First-principles data

crystal & space group & case & theory & remark & result \\
\hline
CH$_{3}$O(ads) → CH$_{3}$(ads) + O(ads) on the Ir(211) surface & - & - & harmonic transition-state theory on optB88-vdW//rev-vdW-DF2 & the same calculation in rev-vdW-DF2 missed its lab check on barriers & log10 of the rate constant of the forward reaction in s⁻¹ at 200 °C -1.8; log10 of the rate constant of the forward reaction in s⁻¹ at 300 °C 0.8; log10 of the rate constant of the forward reaction in s⁻¹ at 400 °C 2.7; log10 of the reverse reaction rate per site in s⁻¹ at unit coverages and 300 °C -5.5 \\
TiF$_{3}$-NH$_{2}$ + HF/H$_{3}$O⁺ reaction (aq, Ti–N cleavage, cluster model of oxidized Ti nitride surface) & - & 1 M pre-complexed etchant, +3 explicit H2O, new metal-ligand bond forms first & ωB97M-V/C-PCM//B3LYP-D4 & this method missed its lab check; includes the metal's uptake of water; the metal may hold too few waters & reactant-complex free energy at 25 °C, referenced to the free reactants -104.1 kJ/mol; Gibbs free energy of the first transition state (Ti-F bond formation and H transfer) relative to the separated reactants at 25 °C -56.7 kJ/mol; Gibbs energy with respect to the infinitely separated reactants of the intermediate with the bond intact and a new group other than water coordinated to the metal at 25 °C -133.2 kJ/mol; ΔG(separated reactants → TS2) for Ti–N bond cleavage with transfer of hydrogen at 25 °C -60.3 kJ/mol; G(product complex) − G(separated reactants) at 25 °C -194.1 kJ/mol \\
elementary step cyclo[C(CH(CH$_{2}$)$_{2}$)CHCC(CH$_{3}$)(O)CHCH]* -> cyclo[C(CH(CH$_{2}$)$_{2}$)CCHC(CH$_{3}$)(O)CCH]* + H* on the Ru(10$\bar{1}$5) surface & - & - & rev-vdW-DF2 & not checked against measurements & reaction energy at infinite separation of the adsorbed species 0.04 eV \\
InGaZnO$_{4}$ with an amorphous structure & - & In atom (bonded to 6 O; 3.40 Å from the defect) at interstitial H (charge -1; as H on metal; nearest metals Ga at 1.6 Å, Ga at 2.6 Å, In at 2.7 Å, Zn at 2.9 Å and Ga at 3.0 Å) & HSE06 on r²SCAN geometries & such values missed their lab check, which had only other elements; a learned potential made the glass; usually not the lowest form at this charge; the sign means little, as η is near 1 & C_Q(¹¹⁵In) 146 MHz \\
gas-phase dissociation GaCl2(OiPr) → GaCl(OiPr) + Cl & - & - & PBE0-D3(BJ)//ωB97X-D3(BJ) & not checked against measurements & bond dissociation energy D_0 4.13 eV \\
YF$_{3}$(010) facet & - & ligand transfer F* + AlCl(CH3)2 → CH3* + AlFCl(CH3), which hands CH3 to a top Y atom (originally bonded to 8 F), lateral cell area of 1.66 nm² & RPBE//r²SCAN+rVV10 & not checked against measurements & ΔE$_{ads}$ before reaction (negative if bound) -0.35 eV; reaction energy at infinite separation of both reactants and products 1.06 eV; reaction energy from the separated reactants to the adsorbed products, before desorption 0.19 eV; E$_{des}$(product) 0.86 eV \\
Bi(OH)2 + OH dissociation channel of the isolated Bi(OH)3 molecule & - & - & PBE0-D3(BJ)//ωB97X-D3(BJ) & not checked against measurements & bond dissociation energy D_0 3.29 eV \\
[In(C$_{2}$O$_{4}$)(OH)(H$_{2}$O)$_{3}$] (solvent: water) & - & octahedral, singlet, ligand bound by 2 carboxyl O; ligand, in any protonation state: oxalate & ωB97M-V/SMD//B3LYP-D4 with no outer waters & - & IAO-derived charge on the indium atom 1.63 e; intrinsic atomic orbital charge on the oxalate ligand -1.51 e; OH ligand charge (IAO) -0.61 e; average net charge per water ligand from IAO population analysis 0.16 e; IAO partial charge of the most positively charged hydrogen atom 0.440 e \\
O on B's site beside an adatom of H in free-standing monolayer h-BN & - & - & hybrid DFT (HSE06) & the conduction band edge is a weakly bound state; such values missed their lab check & E$_{CBM}$ - E(1−/2−) -0.86 eV \\
Al(CH$_{2}$CHCH$_{2}$)(CH$_{3}$)$_{2}$* → Al(CH$_{3}$)$_{2}$* + CH$_{2}$CHCH$_{2}$* on Al/Ir-terminated IrAl(110) & - & - & optB88-vdW//rev-vdW-DF2 & the same calculation in rev-vdW-DF2 missed its lab check & E$_{a}$ from the adsorbed reactant 0.47 eV; E$_{TS}$ − E(gas-phase reactant) -2.17 eV \\
LuPdIn & P$\bar{6}$2m & - & DFT (r2SCAN) & not checked against measurements & In-s fraction of the projected DOS at the Fermi energy 2 %; In p contribution to the projected density of states at the Fermi level 33 % \\
isolated Cu adatom at an Ge-alloyed A-type step edge on Cu(111) (Ge in alternate edge sites) & - & - & transition-state theory on r²SCAN+rVV10 & this method missed its lab check on barriers; the added element's arrangement is assumed; the prefactor is assumed, and may be tenfold off; only a scale, as the barrier is under 3 kT & per-path rate constant for interlayer exchange down the step at 400 °C 1.2e+11 s⁻¹ \\
Zr substituting for one Si atom in the outermost atomic layer of Si-terminated CoSi$_{2}$(111) & - & - & rev-vdW-DF2 & this method missed its lab check on pure metals; the thin clean slab is slightly more stable with its upper planes slid & formation energy of substitutional Zr on the Si site (referenced to the elemental solids) 0.04 eV; segregation energy relative to the equivalent site 6.1 Å below the surface (negative if this site is favored) -0.42 eV \\
amorphous In-Ga-Zn oxide (In:Ga:Zn = 1:1:2) & - & O atom (bonded to 2 Ga and 1 Zn; 3.72 Å from the defect) at an O vacancy (charge 0; the missing O was bonded to 1 In, 1 Ga and 2 Zn; nearest metals Zn at 1.8 Å, Ga at 2.1 Å, In at 2.5 Å, Zn at 2.6 Å and Zn at 2.9 Å) & DFT (r2SCAN) & such values missed their lab check; a learned potential made the glass & ¹⁷O quadrupolar coupling constant C_Q 4.35 MHz; quadrupole asymmetry parameter η 0.43 \\
ε-tantalum nitride & P$\bar{6}$2m & after r2SCAN structural relaxation & LAK + Boltzmann transport with a constant relaxation time & the same calculation in r2SCAN missed its lab check on Hall coefficients for a constant mean free path; the mean Hall coefficient's sign depends on the scattering that is assumed & ordinary Hall coefficient R$_{0}$ at 295 K in a weak field parallel to a (negative for electron-like carriers) 5.92 ×10⁻¹⁰ m³/C; low-field ordinary Hall coefficient R$_{H}$ at 295 K for B ∥ c -3.36 ×10⁻¹⁰ m³/C; ordinary R$_{H}$ at 295 K (low-field limit, directional average, negative if electron-like) 2.83 ×10⁻¹⁰ m³/C \\
oxygen vacancy defect in an amorphous HfO$_{2}$ capacitor with top and bottom TaN(001) electrodes and 4.8 more oxygen atoms per nm² & - & distance to the outermost electrode plane 9.6 Å, interface 2, in am-HfO$_{2}$, coordination 4 Hf, sheet density 8.0×10¹³ cm⁻² & DFT (r2SCAN) & one site in one model & defect charge state with E$_{F}$ aligned to the electrode Fermi level 0.00 e; nearest Hf-Hf distance spanning the vacancy 3.20 Å \\
Ga$_{2}$O$_{3}$ with an amorphous structure & - & Ga atom (bonded to 5 O at 1.85 to 2.23 Å), undefected host, quenched structure no. 3 & LAK on r²SCAN geometries & such values missed their lab check; a learned potential made the glass & quadrupole interaction constant C_Q of the ⁷¹Ga nucleus -17.2 MHz \\
bare TiN(100) & - & reaction EtOH → C2H5O* + H* (by C-H scission, with the H going to the surface's N; EtOH = ethanol), 1.16 nm² cell, gas at 10 Pa & transition-state theory on r²SCAN+rVV10 & this method missed its lab check on sticking probabilities; the product can fall back, so it assumes a further step that takes 1 s; with estimated vibrations & log10 of the site-normalized net reaction rate in s⁻¹ at 150 °C, with competing channels neglected -14.4; log10 of the site-normalized net reaction rate in s⁻¹ at 250 °C, with competing channels neglected -14.1; log10 of the site-normalized net reaction rate in s⁻¹ at 350 °C, with competing channels neglected -13.8; log10 of the site-normalized net reaction rate in s⁻¹ at 450 °C, with competing channels neglected -13.6 \\
ZrO2 & P42/nmc & interstitial Li & DFT (r2SCAN) & - & shortest Li–O bond length, q = 0 1.96 Å \\
amorphous hydrogenated silicon nitride (SiN:H) with 20 atomic percent hydrogen (simulation cell Si$_{44}$N$_{62}$H$_{26}$) & - & one He atom, site of lowest insertion energy in one supercell, nearest atom of the unperturbed glass 2.11 Å from its center, tightest contact He–H 2.13 Å, thermal motion neglected & r²SCAN+rVV10 & the glass is a bond-switching model & highest harmonic frequency of the guest (host atoms fixed) 260 1/cm; 2nd highest guest harmonic frequency in the frozen-host approximation 170 1/cm; ω$_{harm}$ of the guest (3rd highest mode, fixed host) 110 1/cm \\
hydroxylated ($\bar{1}$11) surface of monoclinic HfO$_{2}$ with 2.3 terminal and 2.3 bridging OH groups per nm² & - & adsorbed product of the step O-H* + O-Hf(MeCp)2(OMe)* → (O)2Hf(MeCp)2* + MeOH (earlier: Hf(MeCp)2Me(OMe) binds at O-H and loses Me as CH4), at a coverage of 0.76/nm² & r²SCAN on r²SCAN+rVV10 geometries & the product may have lower forms & E$_{vac}$(with adsorbate) − E$_{vac}$(without adsorbate) -0.76 eV \\
otherwise clean AlN(11-20) & - & reaction OH* → O* + H* (decomposition of an adsorbed fragment; the group's H moves to a surface N atom that is three or more bonds from its site, and its O atom bonds to a surface Al atom that is two bonds from its site) at two bonded surface atoms (Al-OH and N-H), periodic cell with a 1.07 nm² cross section & r²SCAN+rVV10 & - & Δμ$_{⊥}$ per cell (TS minus unreacted surface, positive toward vacuum) 0.03 e Å; change in the cell's outward dipole (with the products adsorbed, from the surface before the step) 0.01 e Å \\
anatase-phase TiO$_{2}$ in which 2 In and 1 Mo replace Ti atoms in a cell of 8 formula units & - & stress-free P1 structure, lowest-energy arrangement identified, parent anatase axes, a ≤ b & PBEsol on r²SCAN+rVV10 geometries & not checked against measurements & average titanium Born charge along a 6.02 e; mean Born effective charge Z*$_{bb}$ of Ti 6.33 e; mean titanium Born dynamical charge along c 5.10 e; average indium Born charge along a 4.10 e; mean Born effective charge Z*$_{bb}$ of In 3.90 e; mean indium Born dynamical charge along c 3.87 e \\
gaseous diiodosilane (SiH2I2) & - & Si atom (bonded to 2 H and 2 I), isolated gas-phase molecule & HSE06 ΔSCF on r²SCAN+rVV10 geometries & - & Si 2p3/2 core ionization energy (vacuum-level reference, calibrated using one measured peak) 108.07 eV; Si 2p3/2 binding energy shift relative to Si bonded to 4 H in gas-phase SiH$_{4}$ 0.97 eV \\